an extra Ir atom in amorphous Si3N4 (mean over cells' lowest sites) was studied in DD-PBE0 on r2SCAN geometries (remark: not checked against measurements; a learned potential made the glass; the guest binds to a flaw of the glass in some cells; charge or spin leaves the guest in some cells; an electronic state is unsure), where its transition level ε(+3/+2) measured from the VBM equals 1.04 eV.
Within rev-vdW-DF2, Mo_2 cluster on monolayer MoSe<sub>2</sub> (most stable cluster geometry obtained, surface reaction not included) (remark: the same calculation in r2SCAN+rVV10 missed its lab check; rests on an intact structure that is metastable against reacting with the surface) is found to have an island binding energy per atom with respect to well-separated adatoms (> 0 if bound) of 1.74 eV, a single-atom removal energy, referenced to an isolated adatom on the surface of 3.48 eV, an excess energy per atom relative to the bulk metal of 3.88 eV and a binding energy per atom relative to free atoms (positive = bound) of 2.88 eV.
Within r²SCAN, a free-standing 1.07 nm thick (111) film of NiAl [Pm-3m] (13 atomic layers, both faces Al-terminated, with 7.1 Cl atoms/nm² adsorbed in an ordered layer on the top face) is found to have a perpendicular offset Δz of Cl above the highest-lying atom of the film of 2.08 Å and a closest contact distance from adsorbed chlorine to any aluminum atom of 2.08 Å.
an additional indium atom in an amorphous SiBCN matrix containing 8% hydrogen (ε<sub>F</sub> = E<sub>g</sub>/2, referenced to the VBM) was studied in PBEsol on r2SCAN geometries (remark: not checked against measurements; the glass is a bond-switching model; the guest binds to a flaw of the glass in some cells; this method may prefer other sites), where its minimum-energy charge state q equals 1 e.
Within harmonic transition-state theory on r2SCAN+rVV10//rev-vdW-DF2, the H-transfer step from adsorbed CH<sub>3</sub>CH(CH<sub>3</sub>)CH<sub>2</sub>C(CH<sub>3</sub>)CH<sub>3</sub> to the Ru(0001) surface, CH<sub>3</sub>CH(CH<sub>3</sub>)CH<sub>2</sub>C(CH<sub>3</sub>)CH<sub>3</sub>* → CH<sub>3</sub>CH(CH<sub>3</sub>)CHC(CH<sub>3</sub>)CH<sub>3</sub>* + H* (remark: the same calculation in rev-vdW-DF2 missed its lab check on barriers) is found to have a log10 of the forward rate constant in s⁻¹ at 200 °C of 10.7, a log10 of the forward rate constant in s⁻¹ at 300 °C of 11.1, a log10 of the forward rate constant in s⁻¹ at 400 °C of 11.4 and a log10 of the reverse reaction rate per site in s⁻¹ at unit coverages and 300 °C of 4.8.
Within r2SCAN molecular dynamics, one impact of a neutral 35 eV Ar atom on pristine monoclinic HfO<sub>2</sub>(-111) (incident along the normal, aimed at a point 0.1 Å from the highest Hf atom, on a line that passes 1.69 Å from O at the top and 0.10 Å from Hf 0.9 Å below the top, slab at 0 K, depths below the host's highest atom, negative above it) (remark: one trajectory, not a mean) is found to have a kinetic energy of the projectile at t = 1 fs of 35.02 eV, a kinetic energy of the projectile at t = 6 fs of 35.04 eV, a kinetic energy of the projectile at t = 11 fs of 34.95 eV, a kinetic energy of the projectile at t = 16 fs of 34.00 eV, a kinetic energy of the projectile at t = 21.2 fs of 26.25 eV and a kinetic energy of the projectile at t = 26.2 fs of 2.29 eV.
An O atom (bonded to 2 In and 2 Zn at 1.98 to 2.20 Å) in amorphous In-Zn oxide (In:Zn = 1:3) (defect-free, quenched sample 2) was studied in r²SCAN (remark: such values missed their lab check; a learned potential made the glass), where its C_Q (e²qQ/h) of ¹⁷O equals 1.35 MHz and its quadrupole asymmetry parameter η equals 0.71.
a freestanding (100)-oriented Hf<sub>0.5</sub>Zr<sub>0.5</sub>O<sub>2</sub> thin film 6 cation layers thick, cut from the ferroelectric orthorhombic Pca2_1 phase (-1.5% in-plane biaxial strain, no adsorbates, polar axis along [001], Hf and Zr on alternating planes) was studied in r2SCAN+rVV10 (remark: not checked against measurements), where its ECN of cation layer 1 from the P+ surface equals 4.9, its ECN of cation layer 2 from the P+ surface equals 6.2, its ECN of cation layer 3 from the P+ surface equals 6.6, its ECN of cation layer 4 from the P+ surface equals 6.6, its ECN of cation layer 5 from the P+ surface equals 6.2 and its ECN of cation layer 6 from the P+ surface equals 4.8.
Within vdW-DF2, BuNH2 adsorbed on bare θ-TaN(0001), ending in Ta (molecular adsorption, coverage 1.12 nm⁻²) (remark: the same calculation in r2SCAN+rVV10 missed its lab check; the surface is metastable, as it has a lower form) is found to have an adsorption energy, defined as E(adsorbate/surface) − E(surface) − E(free adsorbate) of -1.24 eV.
SiF adsorption on Si-terminated MnP-type RhSi(011), axes ordered b < a < c was studied in r2SCAN+rVV10//rev-vdW-DF2 (remark: the same calculation in rev-vdW-DF2 missed its lab check), where its E<sub>form</sub> (ref. HF(g), SiH<sub>4</sub>(g), H<sub>2</sub>(g)) equals -1.86 eV.
Si(CH3)3(N(C(CH3)(NCH(CH3)2))(CH(CH3)2)) adsorbed on Co(0001) was studied in detailed balance with unit sticking on rev-vdW-DF2 (remark: this method missed its lab check on binding energies), where its log10 k<sub>des</sub>(200 °C) in s⁻¹ equals 8.4, its log10 k<sub>des</sub>(300 °C) in s⁻¹ equals 10.1 and its log10 k<sub>des</sub>(400 °C) in s⁻¹ equals 11.3.
Within rev-vdW-DF2, OH on CoSi<sub>2</sub>(110) with mixed Co/Si termination (in-plane cell area 1.21 nm²) (remark: the surface itself rearranges; at best metastable in rev-vdW-DF2; may be far too high, as forms that rebuild the surface were set aside) is found to have a work function for an areal density of 14.8 adsorbates per nm² of 3.91 eV and an average Bader charge per adsorbate at a coverage of 14.8 nm⁻² of -0.77 e.
Hydridodimethylaluminium adsorbed on bare TiN(100) slab (A = 1.16 nm² per cell) was studied in transition-state theory on r2SCAN+rVV10 (remark: not checked against measurements), where its Arrhenius activation energy E<sub>a</sub>,des for desorption of the intact molecule, T = 250 °C equals 2.46 eV, its log10 of the prefactor of molecular desorption in s⁻¹ at 250 °C equals 19.1, its log10 of the first-order rate constant for molecular desorption in s⁻¹ at 150 °C equals -10.3, its log10 of the first-order rate constant for molecular desorption in s⁻¹ at 250 °C equals -4.6, its log10 of the first-order rate constant for molecular desorption in s⁻¹ at 350 °C equals -0.8 and its log10 of the first-order rate constant for molecular desorption in s⁻¹ at 450 °C equals 1.9.
A Zn atom (with a share of the trapped electrons; neighbours O at 1.91, 1.94 and 1.94 Å; nearest metal Zn at 2.42 Å; 3.64 Å from the defect) at interstitial H (charge -1; as a hydroxyl; nearest metals In at 2.7 Å, In at 2.8 Å, Ga at 3.2 Å, In at 3.5 Å and Zn at 3.5 Å) in a-InGaZnO<sub>4</sub> model prepared by cooling at 270 K/ps was studied in r2SCAN ΔSCF (remark: not checked against measurements; a learned potential made the glass; it may ionize in a larger cell; metals trap two of the electrons, and in HSE06 such forms are almost never as stable as charge +1; without the cell's charged background, about 0.2 eV higher per unit of positive charge), where its Zn 2p core-level shift (CLS) from the mean Zn binding energy in the pristine film equals -0.59 eV.
Substitutional tellurium (Te<sub>Si</sub>) in c-silicon (1 × 10²⁰ cm⁻³ defects in the +1 charge state, 1 unpaired electron each, excluding scattering by free carriers) was studied in PBEsol (partly with r2SCAN force constants) + T-matrix and Boltzmann transport (remark: the same calculation in r2SCAN missed its lab check on dopants that give free carriers; leaves out scattering by the defect's spin or reorientation; from a small supercell, whose images affect the defect strongly; sensitive to a small gap between the defect's levels), where its phonon thermal conductivity k<sub>ph</sub> at 300 K for a Casimir length of 20 nm equals 11.5 W/m·K, its phonon thermal conductivity k<sub>ph</sub> at 300 K for a Casimir length of 100 nm equals 20.1 W/m·K and its phonon thermal conductivity k<sub>ph</sub> at 300 K for a Casimir length of 1000 nm equals 28.6 W/m·K.
Within LC-ωPBE-D3(BJ)/SMD//B3LYP-D4, neutral Ge–Si bond hydrolysis in Ge(OH)<sub>2</sub>F–SiH<sub>3</sub> (SiGe cluster model) in water (3 additional explicit water molecules, pure water, associative mechanism) (remark: this method missed its lab check; the change with temperature is unreliable; ωB97M-V's barriers for Ge and SiGe are far above those from measured etch rates) is found to have a common logarithm of the transition-state theory (TST) rate per bond per second in pure water at 80 °C of -17.3 and a common logarithm of the transition-state theory (TST) rate per bond per second in pure water at 160 °C of -13.3.